First-principles data

FeAlF6 (P-31c), neutral Fe vacancy, 48-atom cell, from the pure elements
functional: HSE06 hybrid DFT
remark: doubtful: it includes the strain energy of another functional's geometry
E_form: 14.67 eV

La2CoGe2 (C2/m), neutral La vacancy (11-fold site), 30-atom cell, from the pure elements
functional: BEEF-vdW
remark: doubtful: it includes the strain energy of another functional's geometry
E_form: 3.90 eV

Hf3TiO8 (P-43m), neutral O interstitial, 24-atom cell, from the pure elements
functional: r2SCAN meta-GGA
remark: doubtful: two programs disagree under PBEsol
E_form: 2.26 eV

Ga3AlSb4 (Pm), neutral Sb vacancy (site 2 of 4), 32-atom cell, from the pure elements
functional: HSE06 hybrid DFT
remark: doubtful: it includes the strain energy of another functional's geometry
E_form: 3.44 eV

InAl₂B₂As₅ (P1), neutral B-on-Al antisite (B_Al) (site 1 of 2), 30 atoms per supercell, pure elements as reference
functional: DFT (PBEsol)
E_form: 1.47 eV

NbW4CrN6 (P-6m2), neutral Cr-on-W antisite (site 2 of 2), 48-atom cell, from the pure elements
functional: DFT (PBEsol)
remark: not the ground state; doubtful
E_form: -0.96 eV

Hf₄ZnGaN₂ (P-6m2), neutral vacant Ga site (Va_Ga), 32 atoms per supercell, pure elements as reference
functional: DFT (PBEsol)
E_form: 3.19 eV

PbSiO3 (P2/c), neutral Pb vacancy (site 1 of 3), 60-atom cell, from the pure elements
functional: r2SCAN meta-GGA
E_form: 5.13 eV

Mg2YAg (F-43m), neutral Y-on-Mg antisite (next to 4 Mg and 4 Y), 32-atom cell, from the pure elements
functional: r²SCAN+SOC
remark: doubtful: it includes the strain energy of another functional's geometry
E_form: 0.94 eV

FrRb₂Ag₃As₂ (R-3m), neutral vacant Rb site (Va_Rb), 32 atoms per supercell, pure elements as reference
functional: r²SCAN+D3(BJ)
E_form: 2.35 eV

ScZr4N (P-1), neutral Zr interstitial, 36-atom cell, from the pure elements
functional: PET-OMAD-S (machine-learned potential)
E_form: 2.87 eV

Sr₃Ru₄Sn₄ (I-42m), neutral vacant Ru site (Va_Ru), 33 atoms per supercell, pure elements as reference
functional: DFT (PBEsol)
E_form: 0.81 eV